A neutral selenium-on-tellurium antisite defect (site 4 of 4) in ordered Hg$_{0.6}$Zn$_{0.4}$Se$_{0.2}$Te$_{0.8}$ (space group Imm2) (30-atom host supercell) was studied in DFT-PBEsol, where its calculated gap between filled and empty levels equals 0.000 eV. A neutral native manganese interstitial in Mn$_{3}$WO$_{6}$ (space group R$\bar{3}$) (40-atom host supercell) was studied in DFT-PBEsol (remark: not the ground state; doubtful: the cell isn't fully relaxed), where its calculated gap between filled and empty levels equals 0.024 eV. Within rev-vdW-DF2, a substitutional nitrogen impurity at the sulfur site in MoSTe (space group P6$_{3}$mc) (1 of 8 replaced) (remark: doubtful: the moment doesn't fit the electron count, so bands are partly filled on this k-mesh) is found to have a calculated gap between filled and empty levels of 0.000 eV. Within hybrid DFT (HSE06), a substitutional bismuth impurity at the silicon site (site 3 of 6) in ordered Sn$_{0.3}$Ge$_{0.1}$Si$_{0.6}$ (space group Cm) (1 of 18 replaced) is found to have a calculated gap between filled and empty levels of 0.000 eV and a largest spin moment on one atom of 0.081 μB. ordered PdTeSe$_{0.5}$S$_{0.5}$ (space group P2$_{1}$) was studied in rev-vdW-DF2, where its calculated gap between filled and empty levels equals 0.000 eV. A neutral O vacancy (site 2 of 2) in Hf4O (space group R-3) (30-atom cell) was studied in hybrid DFT (HSE06), where its calculated gap between filled and empty levels equals 0.000 eV. Within r²SCAN+rVV10, TaTe$_{4}$ (space group C2/c) is found to have a calculated gap between filled and empty levels of 0.000 eV. The neutral oxygen interstitial in TaAs$_{2}$ (space group C2/m) (36-atom host supercell) was studied in HISS+SOC, where its calculated gap between filled and empty levels equals 0.000 eV. La$_{3}$AgO$_{6}$ (space group P2/m) was studied in r²SCANh, where its calculated gap between filled and empty levels equals 2.246 eV. A substitutional copper impurity at the titanium site (6-fold site) in 413 MAX phase Ti$_{4}$AlN$_{3}$ (Cu doping level: 4.17%) was studied in BEEF-vdW, where its calculated gap between filled and empty levels equals 0.000 eV. Within HISS, a neutral F interstitial in NiRhF6 (space group R-3) (32-atom cell) is found to have a calculated gap between filled and empty levels of 2.985 eV, a net spin moment of the cell of 11 μB and a largest spin moment on one atom of 1.808 μB. Measurements on undoped CoGeTe (orthorhombic, Pbca) find a band gap of 0.6 eV (approximate). A neutral tellurium vacancy in CoGeTe (space group Pbca) (24-atom host supercell) was studied in hybrid DFT (HSE06), where its calculated gap between filled and empty levels equals 0.194 eV and its calculated widest gap near the Fermi level equals 0.203 eV. A neutral native gallium interstitial in ordered In$_{0.75}$Ga$_{0.25}$As$_{0.75}$Sb$_{0.25}$ (space group P1) (32-atom host supercell) was studied in DFT-PBEsol, where its calculated gap between filled and empty levels equals 0.000 eV. ordered Sn$_{0.25}$Si$_{0.25}$Ge$_{0.5}$ (space group P$\bar{4}$m2) was studied in vdW-DF-C09, where its calculated gap between filled and empty levels equals 0.031 eV. Ba$_{2}$CuBiO$_{6}$ (space group I4/mmm) was studied in AM05, where its calculated gap between filled and empty levels equals 0.000 eV. A substitutional scandium impurity at the silver site in chalcopyrite AgInTe$_{2}$ (1 of 8 replaced) was studied in vdW-DF2, where its calculated gap between filled and empty levels equals 0.000 eV. Within hybrid DFT (HSE06), Pd substituting for Li in ilmenite-type LiNbO3 (space group R-3) (1 in 8) is found to have a calculated gap between filled and empty levels of 1.912 eV, a net spin moment of the cell of 1 μB and a largest spin moment on one atom of 0.854 μB. Cs$_{2}$NaCeCl$_{6}$ (space group Fm$\bar{3}$m) was studied in hybrid DFT (HSE06), where its calculated gap between filled and empty levels equals 4.807 eV and its largest spin moment on one atom equals 0.975 μB. Within DFT (LDA), a neutral Te interstitial in Cd4Hg2Se3Te3 (space group P3m1) (36-atom cell) is found to have a calculated gap between filled and empty levels of 0.105 eV. Within DFT (r2SCAN), a substitutional beryllium impurity at the copper site in stannite Cu$_{2}$CdSnSe$_{4}$ (space group I$\bar{4}$2m) (1 of 10 replaced) is found to have a calculated gap between filled and empty levels of 0.000 eV. Within DFT-PBEsol, Pb substituting for Al (site 1 of 5) in In2Al5As6Sb (space group Cm) (1 in 10) is found to have a calculated gap between filled and empty levels of 0.000 eV and a calculated widest gap near the Fermi level of 0.213 eV. A neutral silicon vacancy (site 7 of 11) in SnSi$_{11}$ (space group Pm) (24-atom host supercell) was studied in WC, where its calculated gap between filled and empty levels equals 0.000 eV. Ba$_{3}$TiFe$_{2}$O$_{9}$ (space group P$\bar{3}$m1) was studied in hybrid DFT (HSE06), where its calculated gap between filled and empty levels equals 0.083 eV and its largest spin moment on one atom equals 3.758 μB. A substitutional calcium impurity at the barium site in BaB$_{6}$ (space group Pm$\bar{3}$m) (1 of 8 replaced) was studied in DFT-PBEsol, where its calculated gap between filled and empty levels equals 0.000 eV. Within AM05, InGaAlSb$_{3}$ (space group Pm) is found to have a calculated gap between filled and empty levels of 0.082 eV. A neutral antimony-on-gallium antisite defect (site 2 of 4) in ordered Ga$_{0.8}$Al$_{0.2}$As$_{0.2}$Sb$_{0.8}$ (space group Cm) (30-atom host supercell) was studied in OFR2 (remark: doubtful: the k-points may have missed a band edge, or a crossing of bands), where its calculated gap between filled and empty levels equals 0.182 eV. N substituting for Ge (site 1 of 2) in Ge3Si5 (space group I-42m) (1 in 12) was studied in hybrid DFT (HSE06), where its calculated gap between filled and empty levels equals 0.000 eV. Al substituting for Pd in pyrite-type PdN2 (space group Pa-3) (1 in 16) was studied in DFT (r2SCAN), where its calculated gap between filled and empty levels equals 0.000 eV. Within hybrid DFT (HSE06), Zn substituting for Ag in BaCaAg2As2 (space group P-3m1) (25% Zn) is found to have a calculated gap between filled and empty levels of 0.000 eV. A substitutional sulfur impurity at the phosphorus site (site 2 of 4) in ordered Ga$_{1.25}$Al$_{0.75}$NP (space group Pm) (1 of 8 replaced) was studied in DFT (LDA), where its calculated gap between filled and empty levels equals 0.000 eV. A substitutional tantalum impurity at the vanadium site in K$_{3}$VO$_{8}$ (space group I$\bar{4}$2m) (1 of 4 replaced) was studied in hybrid DFT (HSE06), where its calculated gap between filled and empty levels equals 3.097 eV. Within vdW-DF, LaAs$_{5}$ (space group P2$_{1}$/m) is found to have a calculated gap between filled and empty levels of 0.000 eV.